{"formula": "SrRh2B2", "sg": "I4/mmm, No. 139", "xc": "r2SCAN", "K0 [GPa]": 101}
{"formula": "NaCo2F5", "sg": "Cmcm, No. 63", "xc": "r²SCAN+U", "K0 [GPa]": 74}
{"formula": "Cr4O3F9", "sg": "P1", "xc": "r²SCAN+U", "K0 [GPa]": 51}
{"formula": "Mg3FeO6", "sg": "R-3, No. 148", "xc": "r²SCAN+U", "K0 [GPa]": 140}
{"formula": "gamagarite (Ba2FeV2O8(OH))", "xc": "r²SCAN+U", "K0 [GPa]": 82}
{"formula": "Pd2AgSe", "sg": "Cmcm", "xc": "r2SCAN", "K0 [GPa]": 122}
{"formula": "LaYPd4In2", "sg": "P-6m2, No. 187", "xc": "r2SCAN", "K0 [GPa]": 98}
{"formula": "Sr3Mg7Zn2", "sg": "R-3m", "xc": "r2SCAN", "K0 [GPa]": 32}
{"formula": "La6P5Se", "sg": "C2/m, No. 12", "xc": "r²SCAN+rVV10", "K0 [GPa]": 79}
{"formula": "YMgSn2", "sg": "P4/mmm, No. 123", "xc": "r2SCAN", "K0 [GPa]": 60}
{"formula": "La3Mg7Ge4", "sg": "C2/m, No. 12", "xc": "r2SCAN", "K0 [GPa]": 57}
{"formula": "ordered BaZnGe0.5Si0.5", "sg": "P-6m2, No. 187", "xc": "r2SCAN", "K0 [GPa]": 47}
{"formula": "C12H8MnN6O5", "sg": "P-1", "xc": "r²SCAN+rVV10", "K0 [GPa]": 33}
{"formula": "Pd4Au3In", "sg": "I4/mmm, No. 139", "xc": "r2SCAN", "K0 [GPa]": 160}
{"formula": "Zr6MnSn2", "sg": "P-62m, No. 189", "xc": "r2SCAN", "K0 [GPa]": 102}
{"formula": "scheelite-type silver perrhenate", "experiment": "bulk modulus = 31 GPa", "xc": "r2SCAN", "K0 [GPa]": 48}